Calculated properties

Crystal	Space group	Functional	Remark	Enthalpy of mixing ΔH<sub>mix</sub> from the P21/m end members BeGa<sub>2</sub>O<sub>4</sub> and BeAl<sub>2</sub>O<sub>4</sub> [meV atom⁻¹]
Be2Al3GaO8	Pm	HSE06+D4	doubtful: it includes the strain energy of another functional's geometry	6.173